MACE-MPA-0 (machine-learned potential) gives HfV2Pd2 (Cmcm) a G_VRH of 38.44 GPa, a VRH Young's modulus of 105.3 GPa, an ω_max(Γ) of the simulation cell of 188.0 1/cm, a mixing energy relative to V3Pd2 and Hf3Pd2 in the I4/mmm structure of 17.59 meV/atom, a Poisson's ratio (Hill) of 0.370 and a vL (polycrystal) of 4.225 km/s.

r²SCAN-L predicts that CrAu5 (Cmmm) (-2.25% biaxial strain in the (001) plane) has a net magnetization of 0.00 μB per atom.

HSE predicts that zinc-blende BP (F-43m) (-3.6% biaxial strain in the (111) plane, other dimensions held) has a theoretical electronic band gap of 1.73 eV. In the lab, unstrained BP (zinc blende, F-43m) shows a band gap of 2.0 eV.

PBEsol+DMFT predicts that the Mn-Fe-In compound Mn2FeIn (P4/mmm, No. 123) has a max. long-lived d moment (PM state) of 2.911 μB and a largest instantaneous d-shell magnetic moment of 3.234 μB.

PET-MAD-S 1.6+D3(BJ) (machine-learned potential) predicts that ScGe2NbO8 (I-4, No. 82) has a bulk modulus K of 219 GPa.

r²SCAN gives VWRhAg (Pmmm) a bulk modulus K of 236 GPa.

DFT-LDA predicts that MgCdZn2O4 (I-4m2) (+1% biaxial strain in the (001) plane) has an average volume per atom of 10.3 Å³/atom.

PET-MAD-S 1.6 (machine-learned potential) gives the Al-Au-Cu compound Al4AuCu (I422, No. 97) (remark: without LO-TO splitting) a maximum zone-center phonon frequency (no LO-TO splitting) of 310 1/cm.

GGA-PBEsol gives K4IBrCl2F4 (Amm2) a ⟨ε∞⟩ of 2.732 and an orientationally averaged refractive index in the long-wavelength limit of 1.653.

MS0 predicts that CaSrMgMoO6 (F-43m, No. 216) (remark: doubtful) has an electron band mass of 1.10 m₀.

r²SCAN predicts that Cr3Si (trichromium silicide) (Pm-3n, No. 223) (-2% (111) biaxial strain) has a lattice parameter a of 4.442 Å, a ρ_calc of 6.981 g/cc, a mean nearest-neighbour (NN) spacing of 2.281 Å, a d_min(Si–first shell) of 2.462 Å, a maximum first-shell bond length around silicon of 2.504 Å and a lattice strain Δd/d0 of the (111) planes of 1.420 %. In the lab, unstrained Cr3Si (A15, Pm-3n) shows a density of 6430 kg/m³. In the lab, unstrained Cr3Si (cubic, Pm-3n) shows a = 4.56 Å.

rVV10 gives Cu2TeBr6 (R-3, No. 148) (+1.2% strain applied along the [1-100] axis) (remark: without LO-TO splitting) a maximum zone-center phonon frequency (no LO-TO splitting) of 194 1/cm.

PET-OMAD-S (machine-learned potential) gives the Ti-Pd compound TiPd7 (I4/mmm, No. 139) ((100) in-plane biaxial strain of +2.4%, no out-of-plane cell relaxation) a lowest optical phonon frequency at Γ (imaginary shown as negative) of 89.75 1/cm.

r²SCAN+D4 predicts that LiSrCuF6 (lithium strontium copper fluoride) (P312, No. 149) has a max. atomic spin moment ms of 1.238 μB.

r²SCAN predicts that HfTaCN (Pmma, No. 51) has an electron-phonon coupling strength λ of 0.594 and a conduction-electron mean free path at room temperature of 5.338 nm.

PET-OMAD-S+D3(BJ) (machine-learned potential) gives Cd4BrCl7 (Pm, No. 6) a bulk modulus K of 25 GPa.